Calculated properties

According to r2SCAN+rVV10, rhombohedral RbBa2Ca2H9(01-15) (space group R-3m, rhombohedral) has a surface energy of 0.52 J/m2.
According to r2SCAN, tetragonal MgZr4O9(120) (space group I-4, tetragonal) has a surface energy of 1.51 J/m2.
At the r2SCAN level, tetragonal LiTaAl2(111) (space group P4/mmm, tetragonal) shows a surface energy of 1.77 J/m2.
According to r2SCAN, the (109) surface of Ni2Pt7 (space group I4/mmm) has a surface energy of 1.75 J/m2.
At the r2SCAN level, tetragonal niobium-germanium(110) (space group P42/n, tetragonal) shows a surface energy of 1.89 J/m2.
According to r2SCAN+rVV10, the (0001) surface of AgGa(CO3)2 (space group R-3) has a surface energy of 0.64 J/m2.
According to r2SCAN+rVV10, a (120) slab of monoclinic (CO2)(TeF6) (space group P2/m, monoclinic) has a surface energy of 0.12 J/m2.
According to r2SCAN, CrB-type ZrAl(010) has a surface energy of 1.91 J/m2.
According to r2SCAN, monoclinic Na2Ba3Ca5B6N12(010) (space group P2/m, monoclinic) has a surface energy of 0.98 J/m2.
At the r2SCAN+rVV10 level, orthorhombic Li2CuI3(310) (space group Cmc21, orthorhombic) shows a surface energy of 0.22 J/m2.
According to r2SCAN, the (20-21) surface of MgO (space group P63/mmc) (remark: may be polar) has a surface energy of 1.99 J/m2. In experiments on MgO (phase not stated), the surface energy is 1.2 J/m² (single crystal, 77 K, approximate mean effective surface energy to initiate cleavage, pre-cracked and tested at -196 C, double-cantilever beam cleavage).
According to r2SCAN, cubic ZrWCo4(211) (space group F-43m, cubic) has a surface energy of 2.65 J/m2.
According to r2SCAN, orthorhombic ScNi3Cu2(131) (space group Cmmm, orthorhombic) (no spin) has a surface energy of 1.91 J/m2.
According to r2SCAN+rVV10, orthorhombic Cs2Cd3Te4(001) (space group Ibam, orthorhombic) (remark: may be polar) has a surface energy of 0.70 J/m2.
According to r2SCAN, the (100) surface of SrCaSiO4 (space group P21/c) has a surface energy of 0.91 J/m2.
At the r2SCAN level, orthorhombic Mg4AgP3(100) (space group Imm2, orthorhombic) shows a surface energy of 0.76 J/m2.
According to r2SCAN+rVV10, monoclinic magnesium chromate(001) (space group C2/m, monoclinic) (no spin) has a surface energy of 0.58 J/m2.
According to r2SCAN, the (20-3) surface of Hf5O2N5 (space group C2/m) has a surface energy of 1.71 J/m2.
At the r2SCAN level, trigonal Li3LaSb2(01-12) (space group P-3m1, trigonal) shows a surface energy of 0.59 J/m2.
At the r2SCAN level, tetragonal Nb5Re2Os(211) (space group I4/mmm, tetragonal) shows a surface energy of 3.09 J/m2.
According to r2SCAN, the (10-2) surface of Ru3Nb5O16 (space group P1) has a surface energy of 1.38 J/m2.
According to r2SCAN, orthorhombic YB2C2(011) (space group Pbam, orthorhombic) has a surface energy of 2.17 J/m2.
At the r2SCAN+rVV10 level, orthorhombic La2Th(130) (space group Immm, orthorhombic) shows a surface energy of 0.98 J/m2.
At the r2SCAN+rVV10 level, triclinic CsNbWO5F2(001) (space group P1, triclinic) shows a surface energy of 0.23 J/m2.